First-principles data

## V2TcC [R-3m]
DFT (r2SCAN) results
enthalpy of formation: -0.42 eV atom⁻¹

## GeSb3O6 [P21]
DFT (r2SCAN) results
density: 5.43 g/cm³
decomposition energy ΔEd (compound minus competing phases): 87 meV/atom
cohesive energy (E_coh): 4.25 eV atom⁻¹

## orthorhombic CaPd [#63], spin-orbit: if heavy
DFT (r2SCAN) results
line resistivity at 8 nm linewidth and 300 K (square cross-section, r2SCAN with any spin-orbit coupling correction): 30.7 μΩ-cm

## hexagonal Ge₉O₃N₁₀ [#173]
DFT (r2SCAN) results
bulk modulus: 111 GPa

## tetragonal TiWSi₄ [#123]
DFT-PBEsol results
shear modulus μ: 143 GPa
Young modulus: 342 GPa

## orthorhombic Cs₂Zn₃Se₄ [#72]
hybrid DFT (HSE06) results
magnetization M: 0.00 Bohr magnetons per atom

## orthorhombic Li₃NbO₄ [#31]
DFT (r2SCAN) results
shear modulus μ: 31 GPa
Young modulus: 79 GPa

## rhombohedral Li₂BaEr₄Te₆ [#160]
r2SCAN, from the optical spectrum results
intraband plasma energy ħω_p: 3.03 eV

## hexagonal Dy₉S₈F₁₁ (0001) surface [#194]
r2SCAN+rVV10 results
remark: 4f levels left out
IP: 5.78 eV

## monoclinic ZrSe₃ [#11]
r2SCAN+rVV10 results
density: 5.66 g/cm³
cohesive energy (E_coh): 4.76 eV atom⁻¹

## triclinic NaLaSn₂(P₂S₆)₂ [#1]
DFT (r2SCAN) results
shear modulus μ: 15 GPa
Young modulus: 37 GPa

## ThRhPt2 [P4/mmm], no spin
r2SCAN+rVV10 results
density: 16.71 g/cm³
cohesive energy (E_coh): 7.08 eV atom⁻¹
DOS at the Fermi level: 0.661 per eV per atom

## hexagonal LaY₃Rh₃PtSbTe₃ [#186]
r2SCAN+rVV10 results
thermal-conductivity-weighted median phonon mean free path at room temperature from r2SCAN BTE calculations: 18.5 nm
four-phonon scattering fraction for heat-carrying modes at room temperature from the Boltzmann transport equation with r2SCAN: 6.0 %

## triclinic PbBi₆O₁₂ [#1]
DFT (r2SCAN) results
average volume per atom: 15.4 Å³ per atom

## monoclinic TiWO₅ [#8]
r2SCAN+U results
static k value: 25.3

## tetragonal ordered Ga₀.₅Al₀.₅Sb [#122], carriers: electrons
PBEsol, with the gap widened to HSE06's results
ε∞ (scissor-corrected to the HSE06 gap): 12.0
static relative permittivity εr with the bandgap opened to match HSE06: 13.3